formula & symmetry & case & theory & remark & result \\
\hline
rhombohedral Ba$_{2}$BiNbO$_{6}$ & R$\bar{3}$ & +2% biaxial strain in the (0001) plane & DFT (PBEsol) & - & energy relative to the unstrained cell 8.820 meV/atom; mean in-plane stress, positive in tension 4.505 GPa \\
B2 MnPd & Pm$\bar{3}$m & +2.4% biaxial strain in the (001) plane, other dimensions held & hybrid DFT (HSE06) & not the ground state; doubtful & energy relative to the unstrained cell 8.696 meV/atom \\
tetragonal B$_{2}$NP & I$\bar{4}$2d & -1.2% biaxial strain in the (001) plane & GFN1-xTB (tight binding) & - & energy relative to the unstrained cell 4.057 meV/atom; mean in-plane stress, positive in tension -6.361 GPa \\
rhombohedral CdZn$_{3}$Te$_{4}$ & R3m & +4.5% uniaxial strain along [11-20] & SevenNet-l3i5 (machine-learned potential) & - & energy relative to the unstrained cell 8.710 meV/atom; uniaxial stress, positive in tension 1.994 GPa \\
monoclinic In$_{2}$Ti$_{2}$O$_{7}$ & C2/m & -2% biaxial strain in the (001) plane & MACE-MPA-0 (machine-learned potential) & - & energy relative to the unstrained cell 7.215 meV/atom; mean in-plane stress, positive in tension -4.140 GPa \\
rhombohedral KN$_{3}$ (potassium azide) & R$\bar{3}$m & +2.25% shear strain between [1-100] and [11-20] & DFT-LDA & - & energy relative to the unstrained cell 0.146 meV/atom; shear stress 0.123 GPa \\
zinc-blende SnGe & - & +1.5% biaxial strain in the (001) plane & GFN1-xTB (tight binding) & - & energy relative to the unstrained cell 2.728 meV/atom; mean in-plane stress, positive in tension 1.012 GPa \\
orthorhombic Na$_{2}$CuAs & Cmcm & +1% uniaxial strain along [001] & SevenNet-l3i5 (machine-learned potential) & - & energy relative to the unstrained cell 0.232 meV/atom; uniaxial stress, positive in tension 0.346 GPa \\
2H delafossite copper aluminum dioxide & - & -1.5% uniaxial strain along [1-100] & rigid-ion Morse (force field) & - & energy relative to the unstrained cell 1.786 meV/atom; uniaxial stress, positive in tension -3.946 GPa \\
tetragonal perovskite lead(II) titanate & - & +3.6% shear strain between [100] and [001] & PET-OMat-S (machine-learned potential) & - & energy relative to the unstrained cell 1.968 meV/atom; shear stress 1.246 GPa \\
cubic IrPS & P2$_{1}$3 & +2.4% uniaxial strain along [001] & DFT (r2SCAN) & - & energy relative to the unstrained cell 11.27 meV/atom; uniaxial stress, positive in tension 9.688 GPa \\
monoclinic AlBiO$_{3}$ & C2/m & -1% biaxial strain in the (001) plane & r2SCAN+D4 & - & energy relative to the unstrained cell 1.219 meV/atom; mean in-plane stress, positive in tension -1.601 GPa \\